[r²SCAN+rVV10] OH-passivated 4H-SiC(0001) (one Si–OH bond per topmost Si), reaction O-H* + MoCl5 → O-MoCl4* + HCl, simulation cell cross-section 0.98 nm² (remark: not checked against measurements; on the hexagonally stacked one of this polytype's two terraces): reaction energy from the separated reactants to the adsorbed products = -0.51 eV, ΔE_rxn (separated reactants → separated products) = -0.18 eV, energy cost of desorbing the volatile by-product = 0.33 eV
[RPBE//rev-vdW-DF2] reaction Ru(acac)2(CO)2* + H* → Ru(acac)(CO)2* + Hacac* on Ru(10-15), Hacac: acetylacetone (enol), acac: acetylacetonate (remark: a lower path, on which other bonds change too, may exist; only an estimate, as no saddle converged): activation energy relative to the separately adsorbed reactants = 0.61 eV
[rev-vdW-DF2//r²SCAN+rVV10] AlMe3 adsorbed on hydroxylated bixbyite In2O3(111), with 3.4 bridging OH per nm², non-dissociative adsorption, θ = 0.56 nm⁻² (remark: not checked against measurements; at best metastable, as a reacted form is lower in r2SCAN+rVV10): Ead with ½ E(Al2Me6) as the gas-phase reference = -1.29 eV
[LAK ΔSCF on r²SCAN geometries] monoclinic HfO2(010) between W(110) electrodes, O atom (bonded to 3 W at 2.05 to 2.19 Å and 1 Hf at 2.06 Å; 1.3 Å outside the electrode's outer plane) in a stack (remark: atoms' shifts narrowly missed their lab check; one small model of the interface; the oxide's binding energies are probably too high): O 1s XPS peak position in binding energy (EF = 0, calibrated to one measured peak) = 531.12 eV
[HSE06 hybrid DFT] a-In-Ga-Zn-O (In:Ga:Zn = 1:1:4) containing an H_i defect, averaged over samples, Fermi level at EC, chemical potential from ½H2 (remark: a learned potential made the glass; not checked against measurements): formation energy of the energetically most favourable site, charge +1 = -0.99 eV, minimum formation energy across sites in the -1 charge state, excluding non-hydride configurations at -1 = 0.60 eV
[r²SCAN ΔSCF on r²SCAN+rVV10 geometries] clean (101)-oriented anatase-type TiO2 surface, surface Ti atom (bonded to 5 O, and to O of the adsorbate; 0.6 Å below the adsorbate-free surface's top heavy atom) beside intact adsorbed MoO2Cl2, surface coverage 0.86 nm⁻² (remark: its lab check passed, but had no case like this; partly dissociated, with a bond stretched by over 18%; less sure for a transition metal in a compound): XPS chemical shift of Ti 2p3/2 from the substrate component = 0.05 eV, initial-state Ti 2p3/2 chemical shift referenced to the substrate signal = -0.08 eV, core-hole screening contribution to the Ti 2p3/2 BE shift relative to the substrate signal = 0.13 eV
[transition-state theory with Eckart tunneling on PBE0-D3(BJ)//ωB97X-D3(BJ)] gas-phase reaction Ru(C2H5)Cp(CO)2 + Si(OH)(CH3)(OSiH3)2 → Ru(OSi(CH3)(OSiH3)2)Cp(CO)2 + C2H6, second reactant: a molecular model of a silanol beside a methyl; surface modeled: a low-k organosilicate (remark: not checked against measurements): log10 of the bimolecular rate constant in cm³/(molecule·s) at 100 °C (high-pressure limit) = -47.5, log10 of the bimolecular rate constant in cm³/(molecule·s) at 200 °C (high-pressure limit) = -41.1, log10 of the bimolecular rate constant in cm³/(molecule·s) at 300 °C (high-pressure limit) = -36.9, log10 of the bimolecular rate constant in cm³/(molecule·s) at 400 °C (high-pressure limit) = -34.0
[a collision-limit estimate on ωB97M(2)//PBE0-D3(BJ)] gas-phase reaction Y(iPr-amd)3 → Y(iPr-amd)2 + iPr-amd, iPr-amd: N,N'-diisopropylacetamidinato (remark: not checked against measurements; the functionals disagree widely): log₁₀ of the upper-bound high-pressure-limit rate coefficient in s⁻¹ at 200 °C = -33.9, log₁₀ of the upper-bound high-pressure-limit rate coefficient in s⁻¹ at 300 °C = -24.1, log₁₀ of the upper-bound high-pressure-limit rate coefficient in s⁻¹ at 400 °C = -17.2